Calculated properties

ZrZn3 (P63/mmc), temperature: 1000 by PET-MAD corrected by r2SCAN, by classical dynamics → average linear CTE (300–1000 K, MD with a DFT-corrected MLIP) 16.2 ×10⁻⁶ K⁻¹
GdZr₇O₁₅F (No. 1), temperature: 1000 by PET-OMat corrected by r2SCAN, by classical dynamics → average linear CTE (300–1000 K, MD with a DFT-corrected MLIP) 10.5 ×10⁻⁶ K⁻¹